Calculated properties

crystal; symmetry; case; theory; remark; result
CaSc₂O₄; No. 227; -; AM05; -; "⟨ε∞⟩ 4.090; directionally averaged long-wavelength refractive index 2.022; signed birefringence (nε − nω) 0.000"
Rb2TeCl4I2; I4/m; -; LDA; -; "⟨ε∞⟩ 3.821; directionally averaged long-wavelength refractive index 1.955; signed birefringence (nε − nω) 0.280"
AgBC₄P₂N₂; No. 35; -; AM05; -; "⟨ε∞⟩ 3.205; directionally averaged long-wavelength refractive index 1.790"
CsNa₂SbS₄; No. 121; -; PBEsol; -; "⟨ε∞⟩ 3.981; directionally averaged long-wavelength refractive index 1.995; signed birefringence (nε − nω) 0.014"
Cs₂Ag₂SeTe; No. 99; constrained to the Cs₂Na₂SeTe lattice; r²SCAN; doubtful; "⟨ε∞⟩ 5.484; directionally averaged long-wavelength refractive index 2.342"
SnZrICl₅; No. 1; -; PBEsol; -; "⟨ε∞⟩ 5.030; directionally averaged long-wavelength refractive index 2.243"
Lu₂O₂Te; No. 164; constrained to the Lu₂O₂Se lattice; PBEsol; doubtful; "⟨ε∞⟩ 7.174; directionally averaged long-wavelength refractive index 2.678"
Cs₂Rb₄OTe₂; No. 12; -; r²SCAN; -; "⟨ε∞⟩ 3.826; directionally averaged long-wavelength refractive index 1.956"
CaBiTe₃; No. 12; -; PBEsol; doubtful; "⟨ε∞⟩ 14.67; directionally averaged long-wavelength refractive index 3.830"
SrAu₂O₂; No. 141; -; PBEsol; doubtful; "⟨ε∞⟩ 7.256; directionally averaged long-wavelength refractive index 2.694"
Ba₄SrAu₂S₂O₆; No. 12; -; PBEsol; doubtful; "⟨ε∞⟩ 5.157; directionally averaged long-wavelength refractive index 2.271"
Mg3Be2CdTe6; Cm; -; PBEsol; -; "⟨ε∞⟩ 6.768; directionally averaged long-wavelength refractive index 2.602"
Li₂Ga₂Se₃S; No. 5; -; r²SCAN; -; "⟨ε∞⟩ 5.154; directionally averaged long-wavelength refractive index 2.270"
K4Au4SeS3; Pm; -; r²SCAN; -; "⟨ε∞⟩ 3.997; directionally averaged long-wavelength refractive index 1.999"
Ag₄Zn₂Si₂Se₇S; No. 1; -; PBEsol; doubtful; "⟨ε∞⟩ 8.161; directionally averaged long-wavelength refractive index 2.857"
Na₃Ba₂CaP₂Sb; No. 38; -; r²SCAN; -; "⟨ε∞⟩ 7.699; directionally averaged long-wavelength refractive index 2.775"